Calculated properties

Q: What does DFT-r2SCAN give for a neutral missing F atom (4-fold site) in Rb₂KMnF₆ (I4/m) (30-atom cell, from the pure elements)?
A: The formation energy is 4.16 eV.

Q: What does DFT-r2SCAN give for a neutral missing Sr atom in SrYAgSe₃ (P2₁/m) (24-atom cell, from the pure elements)?
A: The formation energy is 6.21 eV.

Task: estimate the PET-OMat-S (machine-learned potential) result for a neutral missing S atom (next to 3 Sn) in WSn₃S₄Se₄ (R3m) (48-atom cell, from the pure elements).
Answer: formation energy 0.00 eV

Task: estimate the DFT-r2SCAN result for a neutral missing Al atom (next to 6 Al, 2 Ru and 4 W) in W₂RuCuAl₄ (Pmm2) (32-atom cell, from the pure elements).
Answer: formation energy 2.55 eV